CdHg3S8Zn4 [P3m1, #156], neutral vacant Hg site (site 1 of 3), 48-atom cell | r²SCAN0 (remark: doubtful: the run may have ended in a false, metastable or unconverged electronic or spin state) | calculated widest gap near the Fermi level: 1.564 eV | net spin moment of the cell: 0.000 μB | largest spin moment on one atom: 0.161 μB
AgCuAl2Te4 [I-4] | HSE06 hybrid DFT | calculated widest gap near the Fermi level: 2.100 eV | calculated gap between filled and empty levels: 2.100 eV
In2Ga2PAs3 [Pm] | r2SCAN meta-GGA | calculated widest gap near the Fermi level: 0.539 eV | calculated gap between filled and empty levels: 0.539 eV
Pb7S5SeTe [Imm2, #44] | HSE06 hybrid DFT | calculated widest gap near the Fermi level: 0.662 eV | calculated gap between filled and empty levels: 0.662 eV
AsMnO8Y2 [I-4m2, #119] | HSE06 hybrid DFT | calculated widest gap near the Fermi level: 3.244 eV | calculated gap between filled and empty levels: 3.244 eV | largest spin moment on one atom: 1.616 μB
RbTlCdSe2 [C2/m] | HISS | calculated widest gap near the Fermi level: 2.299 eV | calculated gap between filled and empty levels: 2.299 eV
ZrTi2Se6, neutral Ti vacancy in a sheet, 27-atom cell | HISS | calculated widest gap near the Fermi level: 1.691 eV | calculated gap between filled and empty levels: 1.691 eV
BaGa4O7 [Pmn2_1, #31] | HSE06 hybrid DFT | calculated widest gap near the Fermi level: 4.591 eV | calculated gap between filled and empty levels: 4.591 eV